{"compound": "trigonal As2Be2Li4S", "space_group": "P-3m1", "system": "Li_Be center", "method": "a hydrogen-like model (on r2SCAN's band mass)", "remark": "a hydrogen-like estimate", "acceptor ionization energy [eV]": 0.08, "depth of the deepest CTL from the closest band edge [eV]": 0.08}
{"compound": "trigonal P8RuTh", "space_group": "P-31c", "system": "La_Th center", "method": "a hydrogen-like model (on r2SCAN's band mass)", "remark": "a hydrogen-like estimate", "acceptor ionization energy [eV]": 0.02, "depth of the deepest CTL from the closest band edge [eV]": 0.02}